Formula	Symmetry	Case	Functional	Remark	Result
AlN	P63mc	ordered alloy with Te on 1 of 8 N sites, wurtzite structure, neutral Al8N7Te cell of symmetry P3m1, in tension along [0001], other stresses relaxed	DFT-r2SCAN	-	volume change (at 1% tensile strain) 0.6 %; volume change (at 2.5% tensile strain) 1.7 %; volume change (at 5% tensile strain) 3.4 %; volume change (at 6.2% tensile strain) 4.3 %; volume change (at 7.5% tensile strain) 5.2 %; volume change (at 8.8% tensile strain) 6.2 %
beryllium oxide (BeO)	P6₃mc	wurtzite-type, sheared along [21̄1̄0] on (0001) with the remaining stresses relaxed to zero	DFT-r2SCAN	-	volume change (at 1.4% shear strain) 0.0 %; volume change (at 3.5% shear strain) 0.0 %; volume change (at 7% shear strain) 0.0 %; volume change (at 10.5% shear strain) 0.1 %; volume change (at 14% shear strain) 0.1 %; volume change (at 17.5% shear strain) 0.1 %
intermetallic Al₃Sc	Pm3̄m	L1_2 structure, at 2 GPa hydrostatic tension, uniaxial tension along [111], other stresses relaxed, stress and strain measured from the hydrostatically stretched state	DFT-r2SCAN	-	volume change (at 1% tensile strain) 0.7 %; volume change (at 2.5% tensile strain) 1.8 %; volume change (at 5% tensile strain) 3.7 %; volume change (at 7.5% tensile strain) 5.6 %; volume change (at 10% tensile strain) 7.6 %; volume change (at 12.5% tensile strain) 9.9 %
NiAl	Pm-3m	in tension along [221], other stresses relaxed	DFT-r2SCAN	-	volume change (at 1% tensile strain) 0.5 %; volume change (at 2.5% tensile strain) 1.3 %; volume change (at 5% tensile strain) 2.7 %; volume change (at 7.5% tensile strain) 4.2 %
Mo	Im-3m	ordered alloy with Si on 1 of 16 Mo sites, neutral Mo15Si cell of symmetry Pm-3m, in tension along [100], other stresses relaxed	DFT-r2SCAN	-	volume change (at 15% tensile strain) 4.7 %
NiGe	Pnma	MnP-type structure, axes b < a < c, in tension along [010], other stresses relaxed	DFT-r2SCAN	-	volume change (at 1% tensile strain) 0.3 %; volume change (at 2.5% tensile strain) 0.7 %; volume change (at 5% tensile strain) 1.3 %; volume change (at 7.5% tensile strain) 2.1 %; volume change (at 8.8% tensile strain) 2.5 %; volume change (at 10% tensile strain) 2.9 %
zinc selenide (ZnSe)	F4̄3m	[111] tensile deformation with full transverse and shear relaxation	DFT-r2SCAN	-	volume change (at 13.6% tensile strain) 9.2 %; volume change (at 15% tensile strain) 10.7 %; volume change (at 17.5% tensile strain) 13.9 %
TaSi2	P6222	C40 structure, in shear on (11-20) along [0001], other stresses relaxed	DFT-r2SCAN	-	volume change (at 1.4% shear strain) 0.0 %; volume change (at 3.5% shear strain) 0.0 %; volume change (at 7% shear strain) 0.2 %; volume change (at 10.5% shear strain) 0.4 %; volume change (at 14% shear strain) 0.8 %; volume change (at 17.5% shear strain) 1.3 %
Sn	I4₁/amd	β-Sn structure, uniaxial tension along [100], other stress components relaxed	DFT-r2SCAN	-	volume change (at 1% tensile strain) 0.3 %; volume change (at 2.5% tensile strain) 0.9 %; volume change (at 3.8% tensile strain) 1.4 %; volume change (at 4.4% tensile strain) 1.6 %; volume change (at 4.7% tensile strain) 1.6 %
VC	Fm-3m	in tension along [111], other stresses relaxed	DFT-r2SCAN	run without spin, though a magnetic state lies lower at the highest stress; past the first instability in r2SCAN	volume change (at 10% tensile strain) 5.8 %; volume change (at 12.5% tensile strain) 7.3 %; volume change (at 15% tensile strain) 8.8 %; volume change (at 17.5% tensile strain) 10.2 %; volume change (at 20% tensile strain) 11.4 %; volume change (at 22.5% tensile strain) 12.1 %
gallium antimonide (GaSb)	F4̄3m	under uniaxial compression along [100], all other stress components relaxed	DFT-r2SCAN	-	volume change (at 12% compressive strain) -4.0 %; volume change (at 14% compressive strain) -4.5 %; volume change (at 16% compressive strain) -5.1 %; volume change (at 18% compressive strain) -5.6 %; volume change (at 20% compressive strain) -6.2 %
Ni	Fm3̄m	shear plane (111), shear direction [11̄0], remaining stresses zero	DFT-PBEsol	-	volume change (at 1.4% shear strain) 0.0 %; volume change (at 3.5% shear strain) 0.1 %; volume change (at 7% shear strain) 0.2 %; volume change (at 10.5% shear strain) 0.3 %; volume change (at 12.2% shear strain) 0.5 %; volume change (at 14% shear strain) 0.6 %
ScN	Fm-3m	in tension along [110], other stresses relaxed	DFT-r2SCAN	past the first instability in r2SCAN	volume change (at 7.5% tensile strain) 5.0 %; volume change (at 10% tensile strain) 6.7 %; volume change (at 12.5% tensile strain) 8.6 %; volume change (at 15% tensile strain) 10.5 %; volume change (at 17.5% tensile strain) 12.5 %; volume change (at 20% tensile strain) 14.7 %
gallium arsenide (GaAs)	F4̄3m	ordered substitutional alloy with Si occupying 1/8 of the As sites, charge-neutral Ga₈As₇Si cell with F4̄3m symmetry, sheared on the (111) plane in the [112̄] direction, remaining stresses relaxed to zero	DFT-r2SCAN	-	volume change (at 1.4% shear strain) 0.0 %; volume change (at 3.5% shear strain) 0.0 %; volume change (at 7% shear strain) -0.1 %; volume change (at 10.5% shear strain) -0.2 %; volume change (at 14% shear strain) -0.4 %; volume change (at 17.5% shear strain) -0.6 %
molybdenum phosphide (MoP)	P6̄m2	WC structure, under uniaxial tensile stress along [0001]	DFT-r2SCAN	-	volume change (at 1% tensile strain) 0.4 %; volume change (at 2.5% tensile strain) 1.0 %; volume change (at 5% tensile strain) 2.1 %; volume change (at 7.5% tensile strain) 3.0 %; volume change (at 10% tensile strain) 3.6 %; volume change (at 12.5% tensile strain) 3.7 %
intermetallic Ni₃Al	Pm3̄m	L12, (111)[11̄0] shear, remaining stress components relaxed to zero	DFT-PBEsol	-	volume change (at 17.5% shear strain) 0.3 %; volume change (at 19.2% shear strain) 0.4 %; volume change (at 21% shear strain) 0.4 %
intermetallic TiAl	P4/mmm	L1_0 structure, equibiaxial tension in the (110) plane, stress-free along the normal	DFT-r2SCAN	past the first instability in r2SCAN	volume change (at 18% biaxial strain) 28.9 %; volume change (at 20% biaxial strain) 32.6 %; volume change (at 22% biaxial strain) 36.4 %; volume change (at 24% biaxial strain) 40.1 %; volume change (at 26% biaxial strain) 43.5 %
nickel silicide (NiSi)	Pnma	MnP prototype, b < a < c setting, negative hydrostatic pressure	DFT-r2SCAN	-	volume change (at 0.8% mean linear strain) 2.4 %; volume change (at 2% mean linear strain) 6.1 %; volume change (at 4% mean linear strain) 12.5 %; volume change (at 6% mean linear strain) 19.1 %
GeTe	R3m	polar rhombohedral structure, in biaxial tension in (10-10), equal strains in the plane, free along its normal	DFT-r2SCAN	-	volume change (at 0.8% biaxial strain) 1.1 %; volume change (at 2% biaxial strain) 2.8 %; volume change (at 4% biaxial strain) 5.7 %